Simulation summary

- (101)-oriented alpha-cristobalite SiO2 with 4.9 Q3 Si-OH surface sites per nm², band of the antisymmetric N-H stretch of weakly hydrogen-bonded NH2 bonded to N (one mode per cell) at the reacting site after the step O-MoCl4* + N2H4 → O-MoCl3(NHNH2)* + HCl (earlier: MoCl5 binds at O-H and loses Cl as HCl), in-plane cell area of 1.6 nm²: DFT (PBEsol) (remark: the product may have lower forms) average length of the stretching bonds 1.024 angstrom